{"formula": "unmodified silver (111)", "case": "ordered monolayer of the thiol C12H23F3S (R-SH → RS* + ½ H2, R = 12,12,12-trifluorododecyl), surface density 3.47 molecules per nm², 1 in each cell", "xc": "rev-vdW-DF2", "remark": "without the metal adatoms that real thiolates bind", "number of gauche defects in the tails [per cell]": 0, "average number of bonds to the surface [per molecule]": 2, "avg. bond length, adsorbate S to substrate Ag [Å]": 2.51}
{"formula": "wurtzite GaN", "sg": "P63mc", "case": "Sc on Ga's site next to a vacancy of N, charge +2, spin 1/2, about Cs symmetry, nucleus: Ga with 3 N at 1.88 to 1.89 Å, 3.35 Å from the atom with the most spin", "xc": "PBEsol on HSE06 geometries", "e²qQ/h for ⁶⁹Ga [MHz]": 87.3, "local spin population from Voronoi analysis [electrons]": 0.111}
{"formula": "Al(C₂H₅)₃(ads) → Al(C₂H₅)₂(ads) + C₂H₅(ads) on the Al-terminated (110) surface of Al₃Ta at a N(CH₃)₂ precoverage of 2.9 nm⁻²", "case": "lateral cell area: 1.4 nm²", "xc": "rev-vdW-DF2", "remark": "the layer rearranges into a higher form than its reference, and a lower one may exist", "aluminum-carbon distance in the activated complex (bond being broken) [Å]": 2.64, "transition-state imaginary-mode wavenumber with immobile slab atoms, sign dropped [1/cm]": 91, "total net Bader charge of the adsorbed species in the TS geometry [e]": -0.68, "zero-point energy contribution to the forward activation barrier [eV]": 0.01}
{"formula": "Sc,P-codoped polar orthorhombic HfO₂ (Pca2₁) with 6.25% Sc and 6.25% P on the cation sites", "case": "zero stress, single Hf₂₈Sc₂P₂O₆₄ SQS, lowest-energy unconstrained switching path found, 32 f.u. reversed", "xc": "r2SCAN", "remark": "not checked against measurements; the path passes a structure below both polar states; its saddle is one of uniform reversal", "ferroelectric switching barrier [meV per formula unit]": 25.9}
{"formula": "wurtzite zinc(II) oxide", "sg": "P6₃mc", "case": "Ag substitutional on Zn adjacent to a S substitutional on O (Ag_Zn–S_O), charge 0, spin 1/2, about C3v symmetry, nucleus: Zn with 4 O at 1.95 to 2.01 Å, 2.95 Å from the atom with the most spin, mean of 3 alike", "xc": "DD-PBE0 on HSE06 geometries", "CQ(⁶⁷Zn) [MHz]": -6.21, "local spin population from Voronoi analysis [electrons]": 0.001}
{"formula": "CH₃CH(CH₃)OH* → CH₃C(CH₃)OH* + H* on EtCp-precovered Rh(111) (1.9 EtCp/nm²)", "case": "lateral cell area: 1.57 nm²", "xc": "r2SCAN+rVV10//rev-vdW-DF2", "remark": "the same calculation in rev-vdW-DF2 missed its lab check on clean surfaces' barriers; the slab's lower magnetic state isn't used; it binds differently on the clean surface; the clean surface's cell may differ in width", "TS energy shift, covered minus clean surface, gas-referenced [eV]": 0.31}
{"formula": "Ge(111) capped by a monolayer of H, one on each topmost Ge", "case": "etch step (*Ge)3GeBr + HF(g) → (*Ge)2GeBrF + *GeH (HF breaking the Ge-Ge back bond), A = 1.25 nm² per surface cell", "xc": "r2SCAN+rVV10", "remark": "not checked against measurements", "energy of adsorption before the reaction step (negative if bound) [eV]": -0.29, "reaction energy from the separated reactants to the product [eV]": 0.58}
{"formula": "polar orthorhombic (Pca21) ZrO2 with Al on 12.5% of the cation sites and compensating vacancies on 3.12% of the O sites", "case": "(001) film at -2% biaxial strain, one quasi-random Zr28Al4O62 cell", "xc": "r2SCAN+rVV10", "remark": "the polar phase is strongly distorted", "average AIM (Bader) charge of Al [e]": 2.59, "average AIM (Bader) charge of Zr [e]": 2.68, "average AIM (Bader) charge of O [e]": -1.38}
{"formula": "wurtzite aluminum nitride", "sg": "P6₃mc", "case": "Ca substitutional on Al adjacent to a Li substitutional on Al (Ca_Al–Li_Al), charge 0, spin 1/2, about C1 symmetry, nucleus: Al with 4 N at 1.84 to 1.96 Å, 2.79 Å from the atom with the most spin", "xc": "HSE06", "²⁷Al quadrupolar coupling constant [MHz]": 11.5, "electric field gradient asymmetry parameter": 0.21, "local spin population from Voronoi analysis [electrons]": 0.004, "spin-up minus spin-down s occupation in the atom's PAW sphere [electrons]": -0.001, "atomic d spin population ρd (PAW sphere) [electrons]": 0.003}
{"formula": "amorphous oxide of Ga and Zn in the atomic ratio 1:1", "case": "O atom (bonded to 2 Ga and 2 Zn; 3.04 Å from the defect) at interstitial H (charge -1; as H on metal; nearest metals Zn at 1.6 Å, Zn at 1.8 Å, Ga at 3.1 Å, Ga at 3.1 Å and Zn at 3.3 Å)", "xc": "r2SCAN", "remark": "such values missed their lab check; a learned potential made the glass; usually not the lowest form at this charge", "oxygen-17 quadrupolar coupling C_Q [MHz]": -2.95, "quadrupolar asymmetry parameter ηQ": 0.23}
{"formula": "fragmentation Ta(CH₃OH)(CH₃O)₃(NH)(a) → Ta(CH₃O)₃(NH)(a) + CH₃OH(a) on (101̄1)-oriented ε-TaN with nitrogen termination", "xc": "r2SCAN+rVV10//rev-vdW-DF2", "remark": "the same calculation in rev-vdW-DF2 missed its lab check", "reaction barrier measured from the adsorbed reactant [eV]": 0.38}
{"formula": "clean anatase TiO₂(101) surface", "case": "ordered monolayer of the thiol C11H25NS (R-SH → RS* + H*, R = 11-aminoundecyl, H* on a surface anion), surface density 2.58 molecules per nm², 1 in each cell", "xc": "BEEF-vdW on rev-vdW-DF2 geometries", "remark": "this kind of calculation missed its lab check; such changes were mostly too negative; protons moved, so the layer isn't quite the equation's product", "coating-induced vacuum level shift without band bending [eV]": -1.07}
{"formula": "theta-aluminium oxide", "case": "Hf substitutional on Al adjacent to an Al-site vacancy (Hf_Al–V_Al), charge -1, spin 1/2, on the Al site with 4 O at a mean 1.77 Å and the Al site with 6 O at a mean 1.93 Å, about Cs symmetry, nucleus: Al with 6 O at 1.84 to 1.97 Å, part of the defect, 3.48 Å from the atom with the most spin", "xc": "HSE06", "remark": "the isotropic part lacks core polarization", "aluminum-27 A-tensor principal value closest to zero [MHz]": 0.61, "principal ²⁷Al hyperfine coupling of second-largest magnitude [MHz]": -0.78, "aluminum-27 A-tensor principal value with the largest magnitude [MHz]": -0.79}
{"formula": "tungstenite (tungsten disulphide)", "sg": "P6₃/mmc", "case": "Nb substitutional on W adjacent to H at an interstitial site (Nb_W–Hᵢ), 2H polytype, experimental lattice, charge 0, C2v symmetry", "xc": "r2SCAN", "⟨d(H–W)⟩ over 2 W neighbors of the defect H [Å]": 1.834, "total spin magnetic moment [μ_B]": 0}
{"formula": "a-InGaZnO (In:Ga:Zn = 2:1:3)", "case": "O atom (bonded to 3 Zn; to 1 In and 3 Zn without the defect; 1.48 Å from the defect) at an O vacancy holding two H (charge +2; as one H on metal and a hydroxyl; the missing O was bonded to 3 In and 1 Zn; nearest metals In at 2.0 Å, Zn at 2.3 Å, In at 2.4 Å, In at 2.8 Å and Zn at 2.8 Å)", "xc": "r2SCAN", "remark": "such values missed their lab check; a learned potential made the glass; the sign means little, as η is near 1", "oxygen-17 quadrupolar coupling C_Q [MHz]": 3.04, "quadrupolar asymmetry parameter ηQ": 0.95}
{"formula": "α-cristobalite SiO₂(101) slab bearing 4.9 single silanols (≡Si-OH) per square nanometer of surface", "case": "band of the Si-O stretch of O bonded to Hf and Si (mixed with the Hf-O stretch of O bonded to Hf and Si; one mode per cell) at the reacting site before the step O-HfCl3* + H2O2 → O-HfCl2(OOH)* + HCl (earlier: HfCl4 binds at O-H and loses Cl as HCl), A_cell = 1.6 nm²", "xc": "r2SCAN+rVV10", "average length of the bonds undergoing the stretching vibration [Å]": 1.620, "bond-projected interatomic force constant in Cartesian coordinates [eV/Å²]": 23.5, "contrib. of named motion to band [%]": 54}
{"formula": "CH3NCHCCH2 adsorbed on Al/Cu-terminated θ-CuAl2(101)", "xc": "rev-vdW-DF2", "net adsorbate charge (Bader partitioning of the electron density) [e]": -1.87, "ΔΦ (after minus before adsorption) at one adsorbate per 1.41 nm² [eV]": -0.44, "highest-frequency harmonic mode of the adsorbate [1/cm]": 3004}
{"formula": "amorphous Ga2O3", "case": "Ga atom (bonded to 4 O at 1.84 to 1.90 Å) (the lower in coupling of 2 such), defect-free, quenched sample 7", "xc": "r2SCAN with semicore states", "remark": "such values missed their lab check; a learned potential made the glass; the sign means little, as η is near 1", "gallium-71 quadrupolar coupling C_Q [MHz]": -16.5}
{"formula": "hydroxylated HfO₂(1̄11) of the monoclinic phase, with 2.3 terminal and 2.3 bridging OH groups per nm²", "case": "reaction O-H* + O-Mg(C5H5)* → (O)2Mg* + CpH (later ligand exchange; following O-H* + MgCp2 → O-Mg(C5H5)* + CpH; the grafted Mg is bonded to two O and one OH of the surface), lateral cell size 1.31 nm²", "xc": "HSE06-D3(BJ)//r2SCAN+rVV10", "post-reaction slab LUMO (vs. vacuum, any volatile product removed) [eV]": -1.57}
{"formula": "amorphous In-Zn oxide (In:Zn = 2:1)", "case": "In atom (bonded to 5 O; 2.61 Å from the defect) at interstitial H (charge +1; as a hydroxyl; nearest metals Zn at 2.4 Å, In at 2.6 Å, In at 2.8 Å, In at 2.8 Å and In at 3.4 Å)", "xc": "HSE06 on r2SCAN geometries", "remark": "such values missed their lab check, which had only other elements; a learned potential made the glass; includes a lasting rearrangement of the glass", "¹¹⁵In NQCC (C_Q) [MHz]": 274}
{"formula": "Si₀.₅Ge₀.₅(100)-(2×1) with one H per dimer atom plus 3.3 additional O per nm²", "case": "recoil ejection of O from the surface, O bonded to 2 Si atoms of the slab and 1.36 Å lower than the highest atom, initial velocity along the outward normal, 1.22 nm² supercell, T = 0 K", "xc": "r2SCAN", "remark": "Bader's method divides the host's own bonds unreliably", "mean Bader charge on the bonded Si neighbors before the kick [e]": 2.48}
{"formula": "CH₃NH* dissociation to CH₂NH* + H* at the (111) surface of platinum", "xc": "RPBE//rev-vdW-DF2", "remark": "not checked against measurements", "reaction energy at infinite separation of the adsorbed species [eV]": 0.00}
{"formula": "polar orthorhombic (space group No. 29) ZrO₂ co-substituted with La (6.25% of cation sites) and Sc (6.25% of cation sites) plus compensating O-site vacancies (3.12% of O sites)", "case": "fully relaxed (zero stress), one Zr₂₈La₂Sc₂O₆₂ SQS realization, single ferroelectric domain, Voigt axes 1 ∥ long lattice vector and 3 ∥ P counted from fluorite", "xc": "r2SCAN", "remark": "not checked against measurements; a more distorted form of the stress-free polar phase is lower", "piezoelectric coefficient e33 [C m⁻²]": -1.26, "piezoelectric coefficient e31 [C m⁻²]": -1.26, "piezoelectric coefficient e32 [C m⁻²]": -1.66, "piezoelectric coefficient e15 [C m⁻²]": -0.14, "piezoelectric coefficient e24 [C m⁻²]": 0.61}
{"formula": "iridium", "sg": "Fm3̄m", "case": "Ir-site Rh impurity at the 60° dislocation (b = 1/2⟨110⟩), dislocation with b = 1/2⟨110⟩ lying along ⟨110⟩ in the (111) slip plane, defect–image distance 8.1 Å along the line", "xc": "PBEsol", "separation between the most favourable binding site and the centre of the dislocation core [Å]": 1.6}